Simulation summary

1. H_i in amorphous InGaZnO₄, model 6 (168 atoms/cell): r2SCAN + transition-state theory (remark: a learned potential made the glass; not checked against measurements) proton-to-deuteron diffusion coefficient ratio at 100 °C 3.8, proton-to-deuteron diffusion coefficient ratio at 200 °C 2.6, proton-to-deuteron diffusion coefficient ratio at 300 °C 2.0, proton-to-deuteron diffusion coefficient ratio at 400 °C 1.8
2. Cl/Cu(111) with 9.1 Cl per nm² added to the bare surface, one impact of a neutral 15 eV Ar atom, incident along the normal, aimed at a point 0.1 Å from the highest atom, which is Cl, on a line that passes 0.11 Å from Cl 1.6 Å above the top and 1.10 Å from Cu 0.4 Å below the top, slab at 0 K, depths below the host's highest atom, negative above it: r2SCAN molecular dynamics (remark: one trajectory, not a mean) instantaneous slab kinetic energy (t = 92 fs) 6.42 eV, instantaneous slab kinetic energy (t = 118.8 fs) 5.26 eV, instantaneous slab kinetic energy (t = 159 fs) 4.27 eV, instantaneous slab kinetic energy (t = 520.7 fs) 3.30 eV